Simulation summary

Task: estimate the PBE result for Tm2CoAl2Ge4 [Cmce].
Answer: formation energy from the elements -0.5 eV/atom